According to SOGGA, a (100) film of Ta2Al3 (about 9 Å thick) has a computed band gap of 0.00 eV.
According to HSE06, a (10-11) slab of Mg3Ni2In2 in R-3m, No. 166 (film 11.5 angstroms in thickness) has a computed band gap of 0.00 eV.
At the HISS level, a (100) slab of V5Mo in C2/m, No. 12 (film 11.0 angstroms in thickness) shows a computed band gap of 0.00 eV.
At the HSE06 level, a (110) slab of Sr2ZnPBi in Cmc21, No. 36 (film 8.5 angstroms in thickness) shows a computed band gap of 0.87 eV.
At the HSE06 level, a (100)-oriented film of RhNi3 (film thickness ca. 8 Å, {0001} surface in the underlying hexagonal setting, Co substitution at the outermost Ni positions) shows a computed band gap of 0.00 eV.
According to HSE06, a (001) slab of MoAl in Fd-3m, No. 227 (film 4.6 angstroms in thickness) has a computed band gap of 0.00 eV.
According to HISS, the (11-20) surface of Sc2In3N5 in R3m (3.5 Å film) has a computed band gap of 2.64 eV.
At the LDA level, a (110) slab of ordered Cd0.75Hg0.25O in Pmn21, No. 31 (film 9.6 angstroms in thickness) shows a computed band gap of 0.50 eV.
At the HSE06 level, the (100) surface of Na2MgSnSe4 in I-4 (6.9 Å film) shows a computed band gap of 2.74 eV.
At the DD-r2SCANH level, B4C2SeS in I-4, No. 82 shows a computed band gap of 2.00 eV.
According to r2SCAN+SOC, a (100) slab of Ta4AlSi in I422, No. 97 (film 6.2 angstroms in thickness) has a computed band gap of 0.00 eV.
At the optPBE-vdW level, Ba2Cu3O5 in Cmmm, No. 65 shows a computed band gap of 0.00 eV.